Calculated properties

Compound; Space group; System; Functional; Result
SrS; -; thin (110)-oriented layer, ca. 8 Å thick, outermost strontium exchanged for tin; HSE06@PBE; theoretical smallest direct gap 1.799 eV
monoclinic Mg2ZnO3; C2/m; (001) slab, d_slab = 5.7 Å; PET-OMAD-S (machine-learned potential); surface energy 1.39 J/m2
Mo4Se5STe2; -; sheet; PET-OMAD-S (machine-learned potential); energy of mixing from Mo2S3Te and Mo2Se3Te as such sheets 1.951 meV/atom
monoclinic PdPt2Co3O6; C2/m; (010) slab, d_slab = 12.7 Å; DFT-PBEsol; "mean distance to the nearest neighbour 1.894 Å; distance between the film's outermost nuclei 11.22 Å; shortest distance between two atoms 1.824 Å"